Simulation summary

| Formula | Space group | Functional | Remark | Net magnetic moment [μB/atom] |
|---|---|---|---|---|
| CoThCl6 | Pnna | r²SCAN+U+rVV10 | - | 0.00 |
| Co2InZr2 | P4/mbm, tetragonal | r2SCAN meta-GGA | - | 0.00 |
| FO9ScSe2Zr5 | Pmm2, orthorhombic | r2SCAN meta-GGA | - | 0.00 |
| CdGeLi2 | F-43m, cubic | HSEsol | - | 0.00 |
| HfSc2Si | P42/n, tetragonal | r2SCAN meta-GGA | the magnetic order is undecided | 0.08 |
| Al2Ti3O5 | P1 | r²SCAN+U | the magnetic order is undecided | 0.06 |
| GeSnSr2 | Amm2, orthorhombic | r²SCAN+rVV10 | - | 0.00 |
| Mn2MoO5 | I41/amd, tetragonal | r²SCAN+U | - | 0.00 |